Simulation summary

orthorhombic Ta2W3Sn [Cmmm] / DFT (PBEsol) / formation energy: 0.1 eV/atom
rhombohedral Al6Si5 [R-3c] / TPSSh / theoretical smallest direct gap: 1.516 eV
orthorhombic LiMgFeO3 [Imm2], under uniaxial strain of +1.5% in the [001] direction / r2SCAN meta-GGA / V/N: 9 Å^3/atom
Ti2NiZn5 [I4/mmm], -0.5% biaxial strain in the (110) plane / HSE06 hybrid DFT / theoretical E_gap: 0.0 eV
tetragonal UFe4C4 [I4/m] / BEEF-vdW / electronic density of states near the Fermi level (within about 0.2 eV): 0.869 states/eV per atom / spin polarization P close to the Fermi level: 39.64 % / maximum atom-resolved spin moment: 1.159 μB
tetragonal ScPtAg2 [P4/mmm] / r2SCAN meta-GGA / V/N: 17 Å^3/atom
trigonal ZnTiF6 [P-31c] / DFT (PBEsol) / lattice parameter a: 5.018 Å / cell length c: 9.223 Å / density ρ: 3.753 g/cm³ / nearest-neighbor distance averaged over all atoms: 1.892 Å
Na2AgAsSeS3 [Cm] / DFT (PBEsol) / mean distance d_avg of the 4 nearest atoms from the Na site: 2.840 Å